compound	system	theory	remark	nuclear quadrupole coupling constant C_Q of ¹⁷O [MHz]
reduced-density amorphous InGaZnO₄ (ρ = 4.75 g cm⁻³)	O atom (bonded to 1 In, 1 Ga and 1 Zn; 3.59 Å from the defect) at interstitial H (charge -1; as H on metal; nearest metals In at 1.9 Å, In at 2.1 Å, In at 2.8 Å, In at 2.8 Å and Zn at 2.9 Å)	HSE06 on r2SCAN geometries	such values missed their lab check; a learned potential made the glass; the structure isn't a minimum in HSE06; usually not the lowest form at this charge	3.96